Calculated properties

Task: estimate the r2SCAN result for Cs2IBrF2 (space group No. 107).
Answer: total magnetic moment per atom 0.00 μ_B/atom

Q: What does r2SCAN give for thallium lanthanum selenide (TlLaSe4) (space group No. 85)?
A: The total magnetic moment per atom is 0.00 μ_B/atom.

Q: What does r2SCAN give for HfSb2O6 (space group No. 143)?
A: The total magnetic moment per atom is 0.00 μ_B/atom.

Q: What does r2SCAN+D4 give for trigonal GST225?
A: The total magnetic moment per atom is 0.00 μ_B/atom.

Task: estimate the r2SCAN+rVV10 result for copper niobium oxide (Cu2Nb8O21) (space group No. 12).
Answer: total magnetic moment per atom 0.00 μ_B/atom

Task: estimate the r2SCAN+rVV10 result for sodium copper selenide (NaCu2Se2) (space group No. 12).
Answer: total magnetic moment per atom 0.00 μ_B/atom

Q: What does r2SCAN+rVV10 give for P2O3S2 (space group No. 34)?
A: The total magnetic moment per atom is 0.00 μ_B/atom.

Q: What does r2SCAN give for lithium metaplumbate (Li2PbO3) (space group No. 12)?
A: The total magnetic moment per atom is 0.00 μ_B/atom.

Task: estimate the r2SCAN result for Zr2PN (space group No. 194).
Answer: total magnetic moment per atom 0.00 μ_B/atom

Task: estimate the r2SCAN result for BiReO4 (space group Cmcm).
Answer: total magnetic moment per atom 0.00 μ_B/atom

Task: estimate the r2SCAN+rVV10 result for HoMo6Se8 (space group R-3) (remark: 4f moments left out).
Answer: total magnetic moment per atom 0.00 μ_B/atom

Task: estimate the HSE06 result for HgLi2SiTe4 (space group No. 82).
Answer: total magnetic moment per atom 0.00 μ_B/atom